First-principles data

Crystal & System & Theory & E_surf [J/m^2] \\
\hline
wurtzite-derived zinc titanium nitride & (100)-oriented surface, top layer ZnTiN2, then ZnTiN2 & r2SCAN & 1.7 \\